Computed values

## potassium bismuth disulfide in P-3m1, (10-10) facet, 14.0 Å thin film
sX-LDA results
ionisation energy: 5.54 eV

## SrBiO2Cl in P21/m, (010) facet, 6.3 Å thin film
DFT-LDA results
ionisation energy: 5.53 eV

## cotunnite-type manganous fluoride, (001) facet, 13.7 Å thin film
DFT (PBEsol) results
remark: not the ground state
ionisation energy: 5.47 eV

## W3Mo2S5Se5 in Cm, sheet, 1 layer
r2SCAN+D3(BJ)-ATM results
remark: doubtful
ionisation energy: 5.60 eV

## potassium lithium hafnium selenide (K2Li2HfSe4) in C2/m, (010) facet, 4.0 Å thin film
N12-SX results
ionisation energy: 5.18 eV

## B2NAs in C2, two-dimensional structure, thickness 1 layer
r2SCAN+D3(BJ) results
ionisation energy: 5.40 eV

## Cd2ZnSe3, (110) film, about 8 Å thick ({21-30} on the underlying hexagonal axes)
DFT (r2SCAN) results
ionisation energy: 6.06 eV

## beryllium copper iodide (BeCu2I4) in I-42m, (101) facet, 21.0 Å thin film
DFT (PBEsol) results
ionisation energy: 5.19 eV

## ordered MoS1.25Se0.5Te0.25 in Pm, two-dimensional structure, layer count 3
HSE06+D3 results
remark: doubtful
ionisation energy: 4.60 eV

## double perovskite Ca2FeReO6, (010) facet, 5.5 Å thin film
hybrid DFT (HSE06) results
ionisation energy: 5.77 eV

## lanthanum bismuth oxide (LaBiO3) in R-3, (10-11) facet, 10.2 Å thin film
MS0 results
ionisation energy: 5.71 eV

## barium zinc oxide in Pna21, (100) facet, 12.6 Å thin film
r2SCAN+D3(BJ) results
ionisation energy: 2.84 eV

## cobalt phosphoselenide in P213, (001) facet, 8.3 Å thin film
hybrid DFT (HSE06) results
ionisation energy: 5.57 eV

## intermetallic RbMgBi in P4/nmm, (100) facet, 9.9 Å thin film
DFT (PBEsol) results
ionisation energy: 3.29 eV

## cesium tin sulfide (CsSnS3) in P-1, (110) facet, 7.2 Å thin film
DFT (r2SCAN) results
ionisation energy: 5.24 eV

## magnesium aluminum selenide (Mg2Al2Se5) in P-3m1, two-dimensional structure, layer count 2
DFT (r2SCAN) results
ionisation energy: 5.15 eV

## RbICl in P-1, (100) facet, 13.7 Å thin film
hybrid DFT (HSE06) results
ionisation energy: 6.04 eV

## TlPtAsO6 in P312, (11-20) facet, 10.2 Å thin film
HSE12s results
ionisation energy: 8.32 eV

## orthorhombic bismuth(III) fluoride, (100) facet, 6.5 Å thin film
DFT (PBEsol) results
ionisation energy: 7.75 eV

## sodium vanadium bromide (Na3VBr6) in C2, (100) facet, 6.7 Å thin film
DFT (PBEsol) results
remark: doubtful: the cells may differ in a second way, such as a distortion that only some of them made, so their differences needn't come from the stated change
ionisation energy: 5.10 eV

## ordered GaP0.2As0.8 in Imm2, (100) facet, 6.0 Å thin film
DFT (r2SCAN) results
ionisation energy: 5.33 eV

## beryllium silver tin telluride (BeAg2SnTe4) in I-42m, (100) facet, 6.1 Å thin film
SOGGA results
ionisation energy: 5.06 eV

## gallium aluminum arsenide (GaAl2As3) in Cmc21, (010) facet, 10.4 Å thin film
HLE17 results
ionisation energy: 6.48 eV

## Li2SrGeS4 in I-42m, (100) facet, 16.3 Å thin film
SOGGA results
ionisation energy: 6.33 eV